DFT results

At the ωB97M-V/SMD//B3LYP-D4 with no outer waters level, [Ce(C10H12N2O8)(H2O)2]− in water (distorted dodecahedral, doublet, ligand bound by 2 amine N and 4 carboxyl O; ligand, in any protonation state: ethylenediaminetetraacetate) shows an IAO-derived charge on the cerium atom of 1.34 e, an intrinsic atomic orbital charge on the ethylenediaminetetraacetate ligand of -2.63 e, a mean IAO partial charge on the H₂O ligands of 0.15 e, a net atomic charge of the most positive H from IAO population analysis of 0.426 e and a spin population on Ce of 1.01.
According to ωB97M-V/SMD//B3LYP-D4 with no outer waters, [Ce(HO2)(H2O)7]³⁺(aq) (distorted capped square antiprismatic, singlet, ligand bound by 1 O and 1 OH, protonated at coordinated O; ligand, in any protonation state: peroxide) has an IAO-derived charge on the cerium atom of 1.49 e, a net charge on the HO2 ligand from IAO population analysis of -0.11 e, a mean IAO partial charge on the H₂O ligands of 0.23 e and a net atomic charge of the most positive H from IAO population analysis of 0.442 e.
At the ωB97M-V/SMD//B3LYP-D4 with no outer waters level, CeO(H2O)6²⁺ (aq) (pentagonal bipyramid, 2S+1 = 1) shows an IAO-derived charge on the cerium atom of 1.36 e, a mean IAO partial charge on the H₂O ligands of 0.18 e, an IAO charge q(O) of the oxo group of -0.45 e and a net atomic charge of the most positive H from IAO population analysis of 0.434 e.